First-principles data

MnSiB (I4mm)
functional: r2SCAN
density: 5.77 g/cm³
energy above competing phases: 227 meV/atom
cohesive energy: 4.78 eV/atom

hexagonal Mo4Cs2O13 (P6_3, hexagonal)
functional: r²SCAN+U
density: 3.81 g/cm³
energy above competing phases: 25 meV/atom

SrLa3Mn4Sn4 (P4mm)
functional: r2SCAN
density: 6.17 g/cm³
energy above competing phases: 40 meV/atom
cohesive energy: 3.85 eV/atom
states at Fermi level: 0.59 per eV per atom

tetragonal Mo3Si (I-42m, tetragonal)
functional: r2SCAN
density: 8.81 g/cm³
cohesive energy: 5.61 eV/atom
states at Fermi level: 0.387 per eV per atom
measured: Mo3Si (cubic, Pm-3n): density 8.97 g/cm³ (theoretical density)

DyPtAl (Pnma)
functional: r2SCAN
density: 10.95 g/cm³
energy above competing phases: -71 meV/atom
states at Fermi level: 0.44 per eV per atom

hexagonal Pd3NaB2 (P6/mmm, hexagonal)
functional: r2SCAN
density: 7.51 g/cm³
energy above competing phases: 106 meV/atom
cohesive energy: 4.48 eV/atom
states at Fermi level: 0.31 per eV per atom

orthorhombic Ir3VTa2Ge3 (Imm2, orthorhombic)
functional: r2SCAN
density: 12.86 g/cm³
energy above competing phases: 8 meV/atom
cohesive energy: 6.60 eV/atom

rhombohedral Po2Te3 (R-3m, rhombohedral)
functional: r²SCAN+rVV10
density: 7.90 g/cm³
energy above competing phases: 58 meV/atom
cohesive energy: 2.44 eV/atom
states at Fermi level: 0.58 per eV per atom

V3O4 (I4/mmm)
functional: r2SCAN
density: 5.28 g/cm³
energy above competing phases: 78 meV/atom
cohesive energy: 6.10 eV/atom
states at Fermi level: 0.57 per eV per atom

rhombohedral ordered Ba0.5Ca0.5NbO3 (R32, rhombohedral)
functional: r2SCAN
density: 5.77 g/cm³
energy above competing phases: 85 meV/atom
cohesive energy: 6.44 eV/atom
states at Fermi level: 0.27 per eV per atom

orthorhombic NbZnMgO2F3 (Pmn2_1, orthorhombic)
functional: r2SCAN
density: 5.06 g/cm³
energy above competing phases: 68 meV/atom
cohesive energy: 5.16 eV/atom

triclinic Cu4PbSrO4 (P-1, triclinic)
functional: r²SCAN+U
density: 6.76 g/cm³
energy above competing phases: 12 meV/atom

tetragonal NiLaPO (P4/nmm, tetragonal)
functional: r2SCAN
density: 6.13 g/cm³
energy above competing phases: -40 meV/atom
cohesive energy: 5.83 eV/atom
states at Fermi level: 0.33 per eV per atom

Cu6SnTa6SiO22 (R-3)
functional: r²SCAN+U
density: 8.05 g/cm³
energy above competing phases: 42 meV/atom

CrN (P-6m2), no spin
functional: r2SCAN
density: 6.92 g/cm³
cohesive energy: 4.62 eV/atom
states at Fermi level: 0.724 per eV per atom
measured: CrN (cubic, Fm-3m): density 6.14 g/cm³ (theoretical); CrN (rock-salt, Fm-3m): cohesive energy 5.15 eV per atom

cubic InLu3O6 (Ia-3, cubic)
functional: r2SCAN
density: 8.90 g/cm³
energy above competing phases: 19 meV/atom
cohesive energy: 6.58 eV/atom

trigonal PbCsSb (P3m1, trigonal)
functional: r2SCAN
density: 5.89 g/cm³
energy above competing phases: 17 meV/atom
cohesive energy: 2.47 eV/atom

orthorhombic SnCaN2 (Pca2_1, orthorhombic)
functional: r²SCAN+rVV10
density: 4.90 g/cm³
energy above competing phases: 91 meV/atom
cohesive energy: 4.43 eV/atom

orthorhombic AlGe2P (Pmm2, orthorhombic)
functional: r2SCAN
density: 3.89 g/cm³
energy above competing phases: 27 meV/atom
cohesive energy: 4.03 eV/atom

MgHg2ZnSe4 (I-42m)
functional: r2SCAN
density: 6.23 g/cm³
energy above competing phases: 19 meV/atom
cohesive energy: 2.47 eV/atom

tetragonal Pd3RhSr2Ge4 (P-4m2, tetragonal)
functional: r2SCAN
density: 7.51 g/cm³
cohesive energy: 4.42 eV/atom
states at Fermi level: 0.57 per eV per atom

monoclinic Cd2AsBr (P2/m, monoclinic)
functional: r²SCAN+rVV10
density: 5.52 g/cm³
cohesive energy: 2.27 eV/atom

rhombohedral HXeBO (R3m, rhombohedral)
functional: r²SCAN+rVV10
density: 2.74 g/cm³
energy above competing phases: 1498 meV/atom
cohesive energy: 2.49 eV/atom

IrIn3 (P42/mnm)
functional: r²SCAN+rVV10
density: 10.05 g/cm³
energy above competing phases: 17 meV/atom
cohesive energy: 4.13 eV/atom
states at Fermi level: 0.18 per eV per atom